Simulation summary

TlSbF6 in C2/m / DFT (LDA) / theoretical E_gap: 4.06 eV